DFT results

Q: What does rev-vdW-DF2 give for SiCl adlayer on the Si-terminated Mo<sub>3</sub>Si (110) facet (periodic surface cell of 1.35 square nanometres)?
A: The work function (0.7 per nm²) is 4.92 eV, the mean Bader charge per adsorbate (0.7 per nm²) is -0.21 e, the work function (3.0 per nm²) is 5.22 eV, the mean Bader charge per adsorbate (3.0 per nm²) is -0.17 e, the work function (4.4 per nm²) is 5.40 eV and the mean Bader charge per adsorbate (4.4 per nm²) is -0.14 e.